r2SCAN + SOC predicts that Cs2TcH9 [P-62m] has a valence-band spin splitting Δv of 6 meV, a valence-band spin-splitting constant of 0.06 eV Å and a spin splitting of the conduction band of 0.00 meV.
r2SCAN + SOC predicts that CsAsP2O8 [R-3] has a valence-band spin splitting Δv of 0.00 meV, a valence-band spin-splitting constant of 0.00 eV Å, a spin splitting of the conduction band of 0.00 meV and a spin-splitting parameter α of the conduction band of 0.00 eV Å.
r2SCAN + SOC gives MgCl2·4H2O [Pbcn] a valence-band spin splitting Δv of 0.00 meV, a valence-band spin-splitting constant of 0.00 eV Å, a spin splitting of the conduction band of 0.00 meV and a spin-splitting parameter α of the conduction band of 0.00 eV Å.
r2SCAN + SOC gives Sn2SeS [Pmc21] a valence-band spin splitting Δv of 0.00 meV, a valence-band spin-splitting constant of 0.19 eV Å and a spin splitting of the conduction band of 27 meV.
r2SCAN + SOC predicts that Cs2BeBr4 [P21/m] has a valence-band spin splitting Δv of 0.00 meV, a valence-band spin-splitting constant of 0.00 eV Å, a spin splitting of the conduction band of 0.00 meV and a spin-splitting parameter α of the conduction band of 0.00 eV Å.
r2SCAN + SOC gives C12H9BrClN3O4 [P-1] a valence-band spin splitting Δv of 0.00 meV, a valence-band spin-splitting constant of 0.00 eV Å, a spin splitting of the conduction band of 0.00 meV and a spin-splitting parameter α of the conduction band of 0.00 eV Å.
r2SCAN + SOC predicts that Cs3BiSb2O6 [P-3m1] has a valence-band spin splitting Δv of 0.00 meV, a valence-band spin-splitting constant of 0.00 eV Å, a spin splitting of the conduction band of 0.00 meV and a spin-splitting parameter α of the conduction band of 0.00 eV Å.
r2SCAN + SOC predicts that Li2PdP2O7 [Imma] has a valence-band spin splitting Δv of 0.00 meV, a valence-band spin-splitting constant of 0.00 eV Å, a spin splitting of the conduction band of 0.00 meV and a spin-splitting parameter α of the conduction band of 0.00 eV Å.
r2SCAN + SOC gives Ca6P3N [R-3] a valence-band spin splitting Δv of 0.00 meV, a valence-band spin-splitting constant of 0.00 eV Å, a spin splitting of the conduction band of 0.00 meV and a spin-splitting parameter α of the conduction band of 0.00 eV Å.
r2SCAN + SOC gives C7H2BrCl2N [P21/c] a valence-band spin splitting Δv of 0.00 meV, a valence-band spin-splitting constant of 0.00 eV Å, a spin splitting of the conduction band of 0.00 meV and a spin-splitting parameter α of the conduction band of 0.00 eV Å.
r2SCAN + SOC gives C10H8BCl2N2 [P-1] a valence-band spin splitting Δv of 0.00 meV, a valence-band spin-splitting constant of 0.00 eV Å, a spin splitting of the conduction band of 0.00 meV and a spin-splitting parameter α of the conduction band of 0.00 eV Å.
r2SCAN + SOC predicts that Sr4Sn4O11 [P1] has a valence-band spin splitting Δv of 0.00 meV, a valence-band spin-splitting constant of 0.06 eV Å, a spin splitting of the conduction band of 0.00 meV and a spin-splitting parameter α of the conduction band of 0.11 eV Å.